First-principles data

| compound | method | valence offset (film less substrate) [eV] | conduction offset (film less substrate) [eV] |
|---|---|---|---|
| film of orthorhombic zinc chloride (010) on cubic barium stannate (110) | r²SCAN+rVV10 with HSE06 band edges | -0.565 | 2.42 |
| P21/c XeF3(010) on F-43m NbRuSb(100) | r²SCAN+rVV10 with HSE06 band edges | -2.24 | 0.993 |
| film of tetragonal magnesium antimonate (100) on tetragonal magnesium fluoride (100) | r²SCAN+rVV10 with HSE06 band edges | 2.51 | -3.85 |
| Cc Cu2GeSe3(010) on P31c Si3N4(10-10) | r²SCAN+rVV10 with HSE06 band edges | 1.17 | -4.49 |
| film of orthorhombic GeAsSe(001) on monoclinic bismuth vanadate (010) | r²SCAN+rVV10 with HSE06 band edges | 1.40 | 0.541 |
| film of cubic potassium hydride (100) on cubic magnesium selenide (100), lattice match 2 | r²SCAN+rVV10 with HSE06 band edges | -0.00208 | 1.97 |
| film of orthorhombic La₄O₄Se₃(100) on cubic germanium telluride (100) | r²SCAN+rVV10 with HSE06 band edges | -1.80 | 0.151 |
| F-43m AlAs(100) on I4/mmm Rb2HgO2(001) | r²SCAN+rVV10 with HSE06 band edges | 2.94 | 1.52 |